{"formula": "Cs6CoZnCl10", "sg": "I-42m", "xc": "PET-OMat-S (machine-learned potential)", "C44 [GPa]": 8.05, "Poisson's ratio from the Hill-averaged bulk and shear moduli": 0.276, "longitudinal sound velocity vl (polycrystalline) [km/s]": 2.422, "aggregate shear-wave velocity VS [km/s]": 1.347, "Debye temperature from elastic constants [K]": 134.6}